First-principles data

tetragonal Ti-Mo-Ni compound Ti<sub>2</sub>MoNi<sub>9</sub> (No. 123) by r2SCAN => real part of the dielectric function at 633 nm 8.9, ε″(633 nm) 51